Task: estimate the r2SCAN meta-GGA result for Mn4ThYGe4 (P4/mmm).
Answer: G 59 GPa and Young's modulus 145 GPa

Q: What does r²SCAN+rVV10 give for Sn3Pb5TiRb2Cs10S4 (P1)?
A: The G is 5 GPa and the Young's modulus is 13 GPa.

Task: estimate the r²SCAN+U result for Ti3SiO8 (P-421m).
Answer: G 135 GPa and Young's modulus 342 GPa

Task: estimate the r2SCAN meta-GGA result for TlPm3Ca3CSbN (P4mm).
Answer: G 51.4 GPa and Young's modulus 122 GPa

Q: What does r2SCAN meta-GGA give for NiScAs (F-43m)?
A: The G is 76 GPa and the Young's modulus is 189 GPa.

Q: What does r²SCAN+U give for NiCu2O3 (C2/m)?
A: The G is 66 GPa and the Young's modulus is 174 GPa.

Q: What does r²SCAN+U give for orthorhombic perovskite CrCaO3?
A: The G is 108 GPa and the Young's modulus is 274 GPa.

Task: estimate the r2SCAN meta-GGA result for Ba2ZrTiO6 (Fm-3m).
Answer: G 108 GPa and Young's modulus 267 GPa

Task: estimate the r2SCAN meta-GGA result for RuFeY2C2 (Pmmm).
Answer: G 65 GPa and Young's modulus 168 GPa

Task: estimate the r²SCAN+U result for CsCeMnCl7 (P42/mmc).
Answer: G 9 GPa and Young's modulus 22 GPa

Task: estimate the r2SCAN meta-GGA result for Fe4TbGe2 (P42/mnm).
Answer: G 32 GPa and Young's modulus 89 GPa

Task: estimate the r²SCAN+rVV10 result for RbSrBi6 (Fm-3m).
Answer: G 14.6 GPa and Young's modulus 39.4 GPa

Task: estimate the r²SCAN+rVV10 result for MnN (manganese mononitride) (P63/mmc).
Answer: G 119 GPa and Young's modulus 297 GPa

Task: estimate the r²SCAN+rVV10 result for Pb3Cu3P4O16 (C2/c).
Answer: G 33 GPa and Young's modulus 86 GPa

Q: What does r²SCAN+U give for Al3NiO6 (R3)?
A: The G is 147.2 GPa and the Young's modulus is 368 GPa.

Task: estimate the r2SCAN meta-GGA result for FeSe (ferrous selenide) (P42/mnm).
Answer: G 20 GPa and Young's modulus 53 GPa

Task: estimate the r2SCAN meta-GGA result for Ni2In-type NiFeGe.
Answer: G 52 GPa and Young's modulus 142 GPa

Q: What does r2SCAN meta-GGA give for RhCoGe (Pnma)?
A: The G is 58 GPa and the Young's modulus is 157 GPa.

In experiments on Ni2SiO4 (Fd-3m), the shear modulus is 106 GPa (spinel, single crystal, 298 K).
Q: What does r²SCAN+U give for Ni2SiO4 (Fd-3m)?
A: The G is 110 GPa and the Young's modulus is 283 GPa.

In the lab, SiO2 (Pnma) shows a Young's modulus of 53.9 GPa (MFI zeolite, single crystal, microporous zeolite, nanoindentation). In the lab, SiO2 (amorphous, vitreous) shows a shear modulus of 31 GPa (298 K).
Q: What does r2SCAN meta-GGA give for SiO2 (Pnma)?
A: The G is 148 GPa and the Young's modulus is 362 GPa.

Task: estimate the r²SCAN+rVV10 result for CuGa3P2S2 (P-4m2).
Answer: G 46 GPa and Young's modulus 119 GPa

Task: estimate the GGA-PBEsol result for W2Ta2TiB4C3 (P-6m2).
Answer: G 266.3 GPa and Young's modulus 631 GPa

Q: What does r²SCAN+rVV10 give for La3GdO (Pm-3m)?
A: The G is 28.6 GPa and the Young's modulus is 72 GPa.

Q: What does r2SCAN meta-GGA give for Na2SnOsO6 (P-1)?
A: The G is 38 GPa and the Young's modulus is 98 GPa.

Q: What does r²SCAN+U give for CoBrCl (I212121)?
A: The G is 6 GPa and the Young's modulus is 14 GPa.

Q: What does r2SCAN meta-GGA give for SnNi9 (Cmmm)?
A: The G is 88 GPa and the Young's modulus is 230 GPa.

Q: What does r²SCAN+U give for Mo2CrFe3O12 (P-1)?
A: The G is 57 GPa and the Young's modulus is 148 GPa.

Task: estimate the r2SCAN meta-GGA result for Heusler AlAu2Sc.
Answer: G 22.4 GPa and Young's modulus 64 GPa

Task: estimate the r2SCAN meta-GGA result for Mn2YSi2 (I4/mmm).
Answer: G 90 GPa and Young's modulus 219 GPa

Q: What does r2SCAN meta-GGA give for CaBa2C6O6N6 (R-3)?
A: The G is 25 GPa and the Young's modulus is 65 GPa.

Q: What does r²SCAN+U give for In8FeMn3Cu4O20 (Pm)?
A: The G is 41 GPa and the Young's modulus is 114 GPa.

Q: What does r2SCAN meta-GGA give for BeAlB (F-43m)?
A: The G is 141 GPa and the Young's modulus is 321 GPa.